{"compound": "Mo", "space_group": "Im3̄m", "system": "ordered alloy with titanium at a site fraction x = 1/16 on the molybdenum sublattice, neutral Mo₁₅Ti supercell, space group Pm-3m", "method": "DFT-r2SCAN", "remark": "good to about 1 Å³", "volume change per Ti atom (from the pure host) [Å³]": -0.1}